Within PBE0-D3(BJ)/SMD//B3LYP-D4, the Si-Si bond-breaking attack of NH2O⁻(aq) on the SiH(SiH3)(OH)-SiH3 cluster model of silicon (3 extra explicit H2O, [etchant] = 1 M, associative pathway) (remark: this method missed its lab check; the change with temperature is unreliable) is found to have a log10 of the Eyring rate per bond in s⁻¹ (80 °C, 1 mol/L of etchant) of 6.6. Within ωB97M-V/C-PCM//B3LYP-D4, the aqueous cleavage of the Si-N bond of Si(NH2)2(OH)-NHSiH3 (a cluster model of silicon nitride) by HF2⁻ (no further explicit waters, etchant at 1 mol/L, associative path) (remark: this method missed its lab check; the change with temperature is unreliable; probably overstates the barrier, as another protonated group would leave first; with so few waters the barrier may be far off; ωB97M-V's Si-N barriers are far below those from measured etch rates) is found to have a log10 of the Eyring rate per bond in s⁻¹ (80 °C, 1 mol/L of etchant) of 2.4. the aqueous cleavage of the Si-C bond of Si(OH)3-CH3 (a cluster model of a low-k organosilicate) by HF2⁻ (no further explicit waters, etchant at 1 mol/L, associative path) was studied in r²SCAN-D4/SMD//B3LYP-D4 (remark: this method missed its lab check; the change with temperature is unreliable; B3LYP-D4 and ωB97M-V disagree, so the saddle may be misplaced; with so few waters the barrier may be far off), where its log10 of the Eyring rate per bond in s⁻¹ (80 °C, 1 mol/L of etchant) equals -7.3. Within PBE0-D3(BJ)/SMD//B3LYP-D4, the GeH2(OH)-SiH3 + HF2⁻ + NH4⁺ reaction (aqueous, Ge-Si cleavage, SiGe cluster model) (direct reaction with 1 M pre-associated etchant without forming an adduct, 3 extra explicit solvent waters) (remark: this method missed its lab check; the change with temperature is unreliable; ωB97M-V's barriers for Ge and SiGe are far above those from measured etch rates) is found to have a log10 of the Eyring rate per bond in s⁻¹ (80 °C, 1 mol/L of preassociated etchant) of -10.4. the HF-mediated cleavage, with HCl, of the Si–O bond in the SiO_xN_y cluster Si(NH2)2(OH)–OSiH3 in aqueous solution (associative reaction path, 1 M etchant as a preformed complex, 3 added explicit waters) was studied in LC-ωPBE-D3(BJ)/SMD//B3LYP-D4 (remark: this method missed its lab check; the change with temperature is unreliable; probably overstates the barrier, as another protonated group would leave first; another path, with a much lower barrier, may be taken instead), where its log10 of the Eyring rate per bond in s⁻¹ (80 °C, 1 mol/L of preassociated etchant) equals 7.9. the aqueous cleavage of the Al-Sb bond of AlCl2(H2O)-SbH2 (a cluster model of AlSb) by HCl (3 further explicit waters, etchant at 1 mol/L, its parts already together, direct path with no adduct) was studied in LC-ωPBE-D3(BJ)/SMD//B3LYP-D4 (remark: this method missed its lab check; the change with temperature is unreliable; the metal has fewer neighbors than in many solids, so may react far more easily than its film; the metal may hold too few waters; ωB97M-V's barriers on metals are below measured ones), where its log10 of the Eyring rate per bond in s⁻¹ (80 °C, 1 mol/L of preassociated etchant) equals 4.3. Within r²SCAN-D4/SMD//B3LYP-D4, the aqueous-phase breaking of the Ge-H bond of GeF3-H by the F⁻ ion (3 extra explicit H2O, [etchant] = 1 M, associative pathway) (remark: this method missed its lab check; the change with temperature is unreliable; ωB97M-V's barriers for Ge and SiGe are far above those from measured etch rates) is found to have a log10 of the Eyring rate per bond in s⁻¹ (80 °C, 1 mol/L of etchant) of 0.9. Within r²SCAN-D4/SMD//B3LYP-D4, the silicon nitride wet-etch step in which water, aided by H2SO4, cleaves the Si-N bond of the model cluster SiF3-NHSiH3 in aqueous solution (associative reaction path, 1 M etchant as a preformed complex, 3 added explicit waters) (remark: this method missed its lab check; the change with temperature is unreliable; rough, as its top isn't a saddle; ωB97M-V's Si-N barriers are far below those from measured etch rates) is found to have a log10 of the Eyring rate per bond in s⁻¹ (80 °C, 1 mol/L of preassociated etchant) of 6.5 and a log10 of the Eyring rate per bond in s⁻¹ (160 °C, 1 mol/L of preassociated etchant) of 5.9. the aqueous cleavage of the Si-H bond of SiH(SiH3)2-H (a cluster model of silicon) by HF (2 further explicit waters, etchant at 1 mol/L, associative path) was studied in LC-ωPBE-D3(BJ)/SMD//B3LYP-D4 (remark: this method missed its lab check; the change with temperature is unreliable), where its log10 of the Eyring rate per bond in s⁻¹ (80 °C, 1 mol/L of etchant) equals -6.7. Within r²SCAN-D4/SMD//B3LYP-D4, the GeH2(GeH3)-GeH3 + H2O2 reaction in water (Ge–Ge bond oxidation, Ge cluster model) (2 additional explicit water molecules, 1 M etchant, single-step oxidation) (remark: this method missed its lab check; the change with temperature is unreliable; another saddle is lower in this method; ωB97M-V's barriers for Ge and SiGe are far above those from measured etch rates) is found to have a log10 of the Eyring rate per bond in s⁻¹ (80 °C, 1 mol/L of etchant) of -9.0. Within PBE0-D3(BJ)/SMD//B3LYP-D4, the aqueous cleavage of the Si-N bond of Si(SiH3)2(NH2)-NHSiH3 (a cluster model of silicon-rich nitride) by H3PO4 (3 further explicit waters, etchant at 1 mol/L, associative path) (remark: this method missed its lab check; the change with temperature is unreliable; rough, as its top isn't a saddle; ωB97M-V's Si-N barriers are far below those from measured etch rates) is found to have a log10 of the Eyring rate per bond in s⁻¹ (80 °C, 1 mol/L of etchant) of 8.8 and a log10 of the Eyring rate per bond in s⁻¹ (160 °C, 1 mol/L of etchant) of 7.8. Within ωB97M-V/C-PCM//B3LYP-D4, solution-phase oxidation of the Ge-Ge linkage of Ge(GeH3)3-GeH3 (a molecular cluster representing germanium) by H2O2 together with HCl in water (3 more explicit waters, c(etchant) = 1 mol/L, etchant preassembled, oxidation in one step) (remark: this method missed its lab check; the change with temperature is unreliable; probably too high, as this functional overestimates saddles with a long O-O bond; ωB97M-V's barriers for Ge and SiGe are far above those from measured etch rates) is found to have a log10 of the Eyring rate per bond in s⁻¹ (80 °C, 1 mol/L of preassociated etchant) of -11.3. the aqueous cleavage of the Si-H bond of Si(CH3)3-H (a cluster model of hydrogen-rich SiC or SiCO) by F⁻ (3 extra explicit H2O, [etchant] = 1 M, associative pathway) was studied in DLPNO-CCSD(T)/CBS//B3LYP-D4 plus ωB97M-V/SMD solvation (remark: this method missed its lab check; the change with temperature is unreliable), where its log10 of the Eyring rate per bond in s⁻¹ (80 °C, 1 mol/L of etchant) equals -5.6. Within ωB97M-V/SMD//B3LYP-D4, the aqueous cleavage of the Si-H bond of Si-H on the dimer of a nine-atom cage cut from Si(100) and capped with H (a cluster model of silicon) by F⁻ (3 extra explicit H2O, [etchant] = 1 M, associative pathway) (remark: this method missed its lab check; the change with temperature is unreliable) is found to have a log10 of the Eyring rate per bond in s⁻¹ (80 °C, 1 mol/L of etchant) of -9.2. the aqueous cleavage of the Sc-N bond of Sc(OH)2(H2O)-NHSc(OH)2(H2O) (a cluster model of ScN) by acid hydrolysis with H3O⁺ (3 further explicit waters, etchant at 1 mol/L, hydrolysis) was studied in ωB97M-V/C-PCM//B3LYP-D4 (remark: this method missed its lab check; the change with temperature is unreliable; the metal has fewer neighbors than in many solids, so may react far more easily than its film; the metal may hold too few waters; ωB97M-V's barriers on metals are below measured ones; forms with a further bridge, which can be much lower, were left out), where its log10 of the Eyring rate per bond in s⁻¹ (80 °C, 1 mol/L of etchant) equals 4.8 and its log10 of the Eyring rate per bond in s⁻¹ (160 °C, 1 mol/L of etchant) equals 6.1. the breaking of the Si-O bond in a cluster model of SiO2, Si(OH)2F-OSiH3, on reaction with HF in the aqueous phase (4 extra explicit H2O, [etchant] = 1 M, associative pathway) was studied in DLPNO-CCSD(T)/CBS//B3LYP-D4 plus ωB97M-V/SMD solvation (remark: this method missed its lab check; the change with temperature is unreliable), where its log10 of the Eyring rate per bond in s⁻¹ (80 °C, 1 mol/L of etchant) equals 4.0. cleavage of Si-O in Si(CH2NH2)(OH)2-OSiH3 by F⁻ in water, Si(CH2NH2)(OH)2-OSiH3 being a cluster model of either a low-k film or a silane monolayer (3 extra explicit H2O, [etchant] = 1 M, associative pathway) was studied in r²SCAN-D4/SMD//B3LYP-D4 (remark: this method missed its lab check; the change with temperature is unreliable), where its log10 of the Eyring rate per bond in s⁻¹ (80 °C, 1 mol/L of etchant) equals 4.3. the breaking of the Ge-O bond in a cluster model of GeO, Ge(OH)-OGeOH, on reaction with OH⁻ in the aqueous phase (3 extra explicit H2O, [etchant] = 1 M, associative pathway) was studied in ωB97M-V/C-PCM//B3LYP-D4 (remark: this method missed its lab check; the change with temperature is unreliable), where its log10 of the Eyring rate per bond in s⁻¹ (80 °C, 1 mol/L of etchant) equals 1.5. the aqueous cleavage of the Si-C bond of SiF3-CH2Cl (a cluster model of a low-k film, as made or after a plasma) by OH⁻ (3 further explicit waters, etchant at 1 mol/L, associative path) was studied in PBE0-D3(BJ)/SMD//B3LYP-D4 (remark: this method missed its lab check; the change with temperature is unreliable), where its log10 of the Eyring rate per bond in s⁻¹ (80 °C, 1 mol/L of etchant) equals -5.6. Within ωB97M-V/C-PCM//B3LYP-D4, Si(GeH3)3–GeH3 + H2O (aqueous Si–Ge cleavage assisted by H3PO4, SiGe cluster model) (adduct-free direct pathway, 1 M etchant, 3 added explicit waters) (remark: this method missed its lab check; the change with temperature is unreliable; rough, as its top isn't a saddle; ωB97M-V's barriers for Ge and SiGe are far above those from measured etch rates) is found to have a log10 of the Eyring rate per bond in s⁻¹ (80 °C, 1 mol/L of etchant) of -10.9 and a log10 of the Eyring rate per bond in s⁻¹ (160 °C, 1 mol/L of etchant) of -8.4. the aqueous oxidation of the Si-Si bond of SiF3-SiH2BH3⁻ (a cluster model of boron-doped silicon) by peracetic acid (3 additional explicit water molecules, 1 M etchant, stepwise oxidation) was studied in LC-ωPBE-D3(BJ)/SMD//B3LYP-D4 (remark: this method missed its lab check; the change with temperature is unreliable), where its log10 of the Eyring rate per bond in s⁻¹ (80 °C, 1 mol/L of etchant) equals -1.2. Within r²SCAN-D4/SMD//B3LYP-D4, the breaking of the Zr-O bond in a cluster model of ZrO2, Zr(OH)3-OZr(OH)3, on reaction with HF2⁻ in the aqueous phase (4 additional explicit waters, etchant concentration 1 mol/L, via initial coordination of the entering group to the metal) (remark: this method missed its lab check; the change with temperature is unreliable; the metal has fewer neighbors than in many solids, so may react far more easily than its film; the metal may hold too few waters; ωB97M-V's barriers on metals are below measured ones; forms with a further bridge, which can be much lower, were left out) is found to have a log10 of the Eyring rate per bond in s⁻¹ (80 °C, 1 mol/L of etchant) of 5.5. Within LC-ωPBE-D3(BJ)/SMD//B3LYP-D4, aqueous-phase H3PO4 attack cleaving the Hf–N linkage of the HfF3-NHHf(OH)3 cluster representing an oxidized hafnium nitride surface (3 additional explicit waters, etchant concentration 1 mol/L, via initial coordination of the entering group to the metal) (remark: this method missed its lab check; the change with temperature is unreliable; the metal has fewer neighbors than in many solids, so may react far more easily than its film; the metal may hold too few waters; ωB97M-V's barriers on metals are below measured ones; forms with a further bridge, which can be much lower, were left out) is found to have a log10 of the Eyring rate per bond in s⁻¹ (80 °C, 1 mol/L of etchant) of 2.2 and a log10 of the Eyring rate per bond in s⁻¹ (160 °C, 1 mol/L of etchant) of 4.2. the aqueous oxidation of the Ge-Si bond of GeH2(OH)-SiH3 (a cluster model of SiGe) by H2SO5 (3 further explicit waters, etchant at 1 mol/L, its parts already together, multistep oxidation) was studied in PBE0-D3(BJ)/SMD//B3LYP-D4 (remark: this method missed its lab check; the change with temperature is unreliable; ωB97M-V's barriers for Ge and SiGe are far above those from measured etch rates), where its log10 of the Eyring rate per bond in s⁻¹ (80 °C, 1 mol/L of preassociated etchant) equals -0.1 and its log10 of the Eyring rate per bond in s⁻¹ (130 °C, 1 mol/L of preassociated etchant) equals 0.3. Within DLPNO-CCSD(T)/CBS//B3LYP-D4 plus ωB97M-V/SMD solvation, Si-C bond rupture in the SiF3-C2H5 model cluster by acid hydrolysis with H3O⁺(aq), representing a pristine or plasma-processed low-k film (3 extra explicit H2O, [etchant] = 1 M, associative pathway) (remark: this method missed its lab check; the change with temperature is unreliable; probably too high, as the hydronium must stay beside the bond) is found to have a log10 of the Eyring rate per bond in s⁻¹ (80 °C, 1 mol/L of etchant) of -17.8 and a log10 of the Eyring rate per bond in s⁻¹ (160 °C, 1 mol/L of etchant) of -14.2. the aqueous cleavage of the Ge-Si bond of GeH2(SiH3)-SiH3 (a cluster model of SiGe) by HF2⁻ (1 further explicit water, etchant at 1 mol/L, direct path with no adduct) was studied in LC-ωPBE-D3(BJ)/SMD//B3LYP-D4 (remark: this method missed its lab check; the change with temperature is unreliable; with so few waters the barrier may be far off; ωB97M-V's barriers for Ge and SiGe are far above those from measured etch rates), where its log10 of the Eyring rate per bond in s⁻¹ (80 °C, 1 mol/L of etchant) equals -13.3. Within r²SCAN-D4/SMD//B3LYP-D4, the aqueous oxidation of the Si-Si bond of Si(AsH2)(SiH3)(OH)-SiH3 (a cluster model of silicon with arsenic) by H2O2 (3 additional explicit water molecules, 1 M etchant, stepwise oxidation) (remark: this method missed its lab check) is found to have a log10 of the Eyring rate per bond in s⁻¹ (25 °C, 1 mol/L of etchant) of 1.2. Si nitride Si-N bond cleavage by HF2⁻ (Si(NH2)3-NH2 cluster, aqueous phase) (no additional explicit waters, 1 M etchant, associative pathway) was studied in PBE0-D3(BJ)/SMD//B3LYP-D4 (remark: this method missed its lab check; the change with temperature is unreliable; with so few waters the barrier may be far off; ωB97M-V's Si-N barriers are far below those from measured etch rates), where its log10 of the Eyring rate per bond in s⁻¹ (80 °C, 1 mol/L of etchant) equals 1.1. aqueous-phase HCl attack cleaving the Ti–N linkage of the Ti(OH)3-NH2 cluster representing an oxidized titanium nitride surface (via initial addition of the incoming ligand to the metal, 1 M etchant as a preformed complex, 3 added explicit waters) was studied in PBE0-D3(BJ)/SMD//B3LYP-D4 (remark: this method missed its lab check; the change with temperature is unreliable; the metal has fewer neighbors than in many solids, so may react far more easily than its film; the metal may hold too few waters; ωB97M-V's barriers on metals are below measured ones), where its log10 of the Eyring rate per bond in s⁻¹ (80 °C, 1 mol/L of preassociated etchant) equals 6.8. Within r²SCAN-D4/SMD//B3LYP-D4, H3O⁺-assisted cleavage of the Al–O bond by HF in water for the AlCl2(H2O)-OAl(OH)2(H2O) cluster model of Al2O3 (via initial addition of the incoming ligand to the metal, 1 M etchant as a preformed complex, 3 added explicit waters) (remark: this method missed its lab check; the change with temperature is unreliable; the metal has fewer neighbors than in many solids, so may react far more easily than its film; the metal may hold too few waters; ωB97M-V's barriers on metals are below measured ones; forms with a further bridge, which can be much lower, were left out) is found to have a log10 of the Eyring rate per bond in s⁻¹ (80 °C, 1 mol/L of preassociated etchant) of 6.6. the aqueous cleavage of the Si-O bond of Si(OH)3-OAl(OH)2(H2O) (a cluster model of a silicate of Al) by acid hydrolysis with H3O⁺ (3 further explicit waters, etchant at 1 mol/L, associative path) was studied in r²SCAN-D4/SMD//B3LYP-D4 (remark: this method missed its lab check; the change with temperature is unreliable; the metal has fewer neighbors than in many solids, so may react far more easily than its film; the metal may hold too few waters; forms with a further bridge, which can be much lower, were left out), where its log10 of the Eyring rate per bond in s⁻¹ (80 °C, 1 mol/L of etchant) equals 3.0 and its log10 of the Eyring rate per bond in s⁻¹ (160 °C, 1 mol/L of etchant) equals 4.4. the aqueous cleavage of the Si-Ge bond of Si(GeH3)(SiH3)(OH)-GeH3 (a cluster model of SiGe) by OH⁻ (3 further explicit waters, etchant at 1 mol/L, associative path) was studied in LC-ωPBE-D3(BJ)/SMD//B3LYP-D4 (remark: this method missed its lab check; the change with temperature is unreliable; ωB97M-V's barriers for Ge and SiGe are far above those from measured etch rates), where its log10 of the Eyring rate per bond in s⁻¹ (80 °C, 1 mol/L of etchant) equals 3.2.